Computed values

* Mg2AlSi2 [Immm]: DFT (r2SCAN) longest distance from Al to its first shell of neighbours 2.551 Å
* Pd6CoAl2 [Fmmm]: DFT-PBEsol longest distance from Al to its first shell of neighbours 2.977 Å
* MnGaAl3 [Imma], ε_biax = +1.5% in the (001) plane: DFT-PBEsol longest distance from Al to its first shell of neighbours 3.141 Å, strain normal to the (001) plane -0.557 %
* Al2Se5 [C2/m], at 3 GPa: r2SCAN+D3(BJ) longest distance from Al to its first shell of neighbours 2.425 Å, change in volume -9.545 %
* Al4Se4TeS [Pmm2], +3% biaxial strain in the (100) plane: DFT (r2SCAN) longest distance from Al to its first shell of neighbours 2.569 Å, strain normal to the (100) plane -0.896 %
* Fe3Al2 [Fdd2], ε_biax = -0.8% in the (010) plane: DFT-PBEsol longest distance from Al to its first shell of neighbours 3.003 Å, strain normal to the (010) plane 0.564 %
* Al2GaPAs2 [Imm2]: DFT-PBEsol longest distance from Al to its first shell of neighbours 2.459 Å
* Ti3Co5Al4 [Pmm2], +1.5% biaxial strain in the (010) plane: DFT-PBEsol longest distance from Al to its first shell of neighbours 3.318 Å, strain normal to the (010) plane -1.105 %
* Ca2Pt2Al [Immm], +1.5% uniaxial deformation along [001]: DFT (r2SCAN) longest distance from Al to its first shell of neighbours 2.510 Å, mean transverse strain -0.283 %